Calculated properties

rhombohedral CdHg₂Zn₂Se₅ (No. 160), R3m chemical order, 25% hetero-pairs / r2SCAN meta-GGA / E_rel (reference: R3m ordering, 0% unlike pairs): -1.113 meV per atom